Calculated properties

1. SiHfO₄ (P4/nbm, #125), (100)-oriented surface, 10.1-Å-thick slab: PBE ionization potential 7.48 eV
2. TiSnS3Se (P3m1), neutral Sn-on-Ti antisite, 24-atom cell, from the pure elements: LDA (remark: doubtful: it includes the strain energy of another functional's geometry) formation energy E_f 3.09 eV
3. RuGeS (Pmn21), (100) surface, 4.5 Å film: r2SCAN computed energy gap 0.00 eV
4. Sb2SSeTe, neutral Te vacancy (6-fold site) in a sheet, 20-atom cell: PBE0@PBE (remark: doubtful) EA 4.14 eV
5. MgZnGa₄O₈ (F4̄3m, #216): PBE+D3 hole eff. mass (directional harmonic avg.) 2.210 m0
6. HfTaSn₂S₈ (P2/m, #10), 2D slab, 1 monolayer: PBE+D3(BJ) work function 5.67 eV
7. ZrSiO₄ (I4₁/amd, #141), (110)-oriented surface, 7.0-Å-thick slab: HSE06@PBE EA 2.74 eV
8. SiGe2C5 (I-42m): PET-OMat-S (machine-learned potential) heat of formation 0.43 eV per atom
9. BaZrFe₄P₄ (C2/m, #12), (010)-oriented surface, 5.7-Å-thick slab: PBEsol (remark: doubtful) work function 3.35 eV
10. InGaAlN₃ (P2₁, #4), (100)-oriented surface, 9.8-Å-thick slab: r2SCAN+D4 (remark: doubtful: it includes the strain energy of another functional's geometry) surface energy per unit area 2.22 J m-2
11. TaMoC₂ (P6̄m2, #187): MACE-MPA-0 (machine-learned potential) bulk elastic modulus 361 GPa
12. TiVO₄ (Pmn2₁, #31), (100)-oriented surface, 8.7-Å-thick slab: r2SCAN (remark: doubtful: it includes the strain energy of another functional's geometry) surface energy per unit area 1.25 J m-2
13. Al₂O₃, film with its surfaces parallel to the (0001) planes, ~11 Å thick: HSE06@PBE computed minimum direct band gap 6.565 eV
14. Na₆MgO₄ (P6₃mc, #186): PBE unit cell dimension a 7.667 Å, c 5.924 Å
15. ZrSeTe (P3m1, #156), 2D slab, number of layers: 3: r2SCAN density of electronic states g(E) within roughly 0.2 eV on either side of the Fermi level 0.184 states/eV per atom
16. C15 Laves phase BaRh₂, Rb replacing Ba (Rb(Ba)), on 1 of 8 sublattice sites: SevenNet-l3i5 (machine-learned potential) energy of substitution 1.91 eV
17. HfNb₂VC₄ (R3m, #160), (112̄0)-oriented surface, 4.7-Å-thick slab: PBE surface energy per unit area 3.18 J m-2
18. LiOH (P4/nmm, #129), 2D slab, number of layers: 2: HSE06+D4 EA 0.75 eV
19. Mg₃Cd₂O₅ (Immm, #71), (010)-oriented surface, 4.4-Å-thick slab: PBE (remark: doubtful: it includes the strain energy of another functional's geometry) surface energy per unit area 0.57 J m-2
20. antifluorite Li₂S, Cl replacing S (Cl(S)), 12.5% Cl doping: vdW-DF-cx (remark: doubtful) total spin magnetic moment of the cell 0.393 μB, maximum site-projected spin moment 0.018 μB
21. chalcopyrite AgInSe2 (I-42d), Pb substituting for Ag, 1 in 8: SevenNet-l3i5 (machine-learned potential) energy of substitution -0.16 eV
22. GaAlP₂ (R3m, #160), (112̄0)-oriented surface, 7.7-Å-thick slab: PBEsol avg. NN distance rNN 2.332 Å, slab thickness between the outermost nuclei 6.236 Å, minimum atomic pair distance r_min 2.320 Å
23. In₄S₅Se (C2, #5), (100)-oriented surface, 14.6-Å-thick slab: SevenNet-l3i5 (machine-learned potential) surface energy per unit area 0.29 J m-2
24. rock-salt CsCl (Fm-3m), S substituting for Cl, 1 in 16: WC (remark: doubtful: it includes the strain energy of another functional's geometry) energy of substitution 3.52 eV